formula	symmetry	case	functional	shortest Cl-Ta interatomic distance [Å]	shortest Cl-N interatomic distance [Å]	Cl offset from the closest perfect-lattice N position (a vacancy) [Å]
Ta2N (ditantalum nitride)	P-31m, no. 162	Cl interstitial (Cl_i), lowest-energy site, Cl kicks out N and occupies its site, Cl coordinated by 6 Ta and 1 N, host N displaced off-lattice	r²SCAN	2.32	2.67	0.21